Simulation summary

SrYSi in P4/nmm, on the lattice of SrYGa / AM05 / near-Fermi-level density of states (DOS, window half-width ≈ 0.2 eV) 0.967 states/eV per atom
HgZnS₂ in No. 156 / PET-OMAD-S (machine-learned potential) / mean atomic volume 22.1 Å3/atom
GaAlB₂N₄ in No. 160 / PET-MAD-S 1.6 (machine-learned potential) / C44 132.0 GPa / ν_VRH 0.267 / Vickers hardness predicted by an empirical model 21.75 GPa / v_L (polycrystal) 10.24 km/s / S-wave velocity of the polycrystalline material 5.769 km/s / Debye temperature (elastic) 941.4 K
HgZn₃SeTe₃ in No. 160 / PET-MAD-S 1.6 (machine-learned potential) / mean atomic volume 28.7 Å3/atom
K₃La₃S₃TeSe₂ in No. 8 / MS2 (remark: doubtful: it includes the strain energy of another functional's geometry) / E_mix (ref. KLaSSe and KLaSTe, both R3m) 4.453 meV/atom
NaBeAs in No. 187 / MACE-MPA-0 (machine-learned potential) / B_0 46 GPa
Ca₂AuCu in No. 225 / vdW-DF-cx / formation energy -0.39 eV/atom
Ba₂As in No. 139, +3% equibiaxial strain in (100), other strain components zero / DFT-r2SCAN (remark: without LO-TO splitting) / highest phonon wavenumber at q = 0 (without LO–TO splitting) 123 cm⁻¹
Zr2TiZn in P4/mmm / DFT-HSE06 / formation energy -0.10 eV/atom
LiYTe₂ in No. 156 / DFT-PBEsol / formation energy -1.27 eV/atom
Na₂HgCl₄ (sodium tetrachloromercurate) in No. 65 / r2SCAN+D3(BJ) (remark: without LO-TO splitting) / highest phonon wavenumber at q = 0 (without LO–TO splitting) 218 cm⁻¹
Ba₂HfS₂Te₂ in No. 139 / TASK / theoretical bandgap energy 0.93 eV
SrAl₄O₇ (strontium dialuminate) in No. 15 / DFT-r2SCAN (remark: without LO-TO splitting) / highest phonon wavenumber at q = 0 (without LO–TO splitting) 963 cm⁻¹
ScTiFe₄ in No. 216 / DFT-r2SCAN (remark: doubtful) / mean atomic volume 14.0 Å3/atom
orthorhombic lead bromide, under 6 GPa pressure / DFT-r2SCAN (remark: without LO-TO splitting) / highest phonon wavenumber at q = 0 (without LO–TO splitting) 164 cm⁻¹
Sc2AuIn in P4/mmm / SCAN / formation energy -0.88 eV/atom